Crystal & Space group & Functional & K0 [GPa] \\
\hline
Ta₅W₄Mo & No. 123 & PBEsol & 261 \\